compound & space group & system & theory & remark & result \\
\hline
Zr8TaW & No. 2 & - & DFT-HSE06 & - & average volume per atom 22.0 Å³ per atom \\
RhAl & No. 123 & on the lattice of AgAl & DFT (LDA) & - & electronic density of states near the Fermi level (within about 0.2 eV) 0.564 states/eV per atom; mean magnitude of the group velocity on the Fermi surface 5.797 10⁵ m/s; intraband plasma frequency ω_p (isotropic average) 6.534 eV; in-plane Drude plasma frequency 5.683 eV; intraband plasma frequency ω_p (E ∥ c) 7.969 eV; ⟨ρλ⟩ (orientational average) 8.600 10⁻¹⁶ Ω m² \\
In2Al2PAs3 & No. 160 & - & DFT-PBEsol & without LO-TO splitting & highest-frequency Γ mode without LO–TO splitting 414 cm⁻¹ \\
ordered Ge0.5Si0.5C & No. 187 & +1.5% uniaxial strain along [1-100], other dimensions held & DFT (LDA) & - & calculated electronic band gap 1.45 eV \\
ε-In2S3 & - & - & DFT-PBEsol & - & wavenumber of the lowest-lying optical phonon at the Brillouin zone centre (negative if imaginary) 62.04 cm⁻¹ \\
ordered Mg0.5Zn0.5O & No. 59 & - & PET-MAD-S 1.6 (machine-learned potential) & - & lattice thermal conductivity at room temperature, averaged over x, y and z 12.09 W m⁻¹ K⁻¹; isotopically pure lattice thermal conductivity κ_pure at room temperature, averaged over x, y and z 12.29 W m⁻¹ K⁻¹ \\
TaNiGa & No. 187 & - & DFT (LDA) & - & electronic density of states near the Fermi level (within about 0.2 eV) 0.748 states/eV per atom; mean magnitude of the group velocity on the Fermi surface 2.891 10⁵ m/s \\
Cs2GeP2 & Ibam & - & DFT-r2SCAN & - & a-axis length 7.538 Å; lattice parameter b 14.37 Å; lattice parameter c 6.402 Å; density ρ 3.835 g/cm³; mean NN distance 2.846 Å \\
BaMgO2 & No. 152 & - & DFT-PBEsol & without LO-TO splitting & highest-frequency Γ mode without LO–TO splitting 625 cm⁻¹ \\
CaCo2P2 & No. 139 & - & PET-OMat-S (machine-learned potential) & - & wavenumber of the lowest-lying optical phonon at the Brillouin zone centre (negative if imaginary) 194.4 cm⁻¹ \\
YMgAl & No. 74 & - & DFT-HSE06 & - & average volume per atom 22.8 Å³ per atom \\
Sc2Te3 & No. 71 & - & revPBE0 & - & calculated direct gap E_g,dir 2.050 eV \\
Cs2KZrOBr5 & No. 107 & - & RS-DDH & - & calculated electronic band gap 5.62 eV \\
Zn4SeTe3 & P3m1 & - & DD-r2SCANH & - & calculated electronic band gap 1.87 eV \\
KHCl2 & No. 140 & - & HISS & - & calculated direct gap E_g,dir 7.520 eV \\
Hf3InN & No. 221 & - & rVV10 & - & formation energy from the elements -0.68 eV per atom \\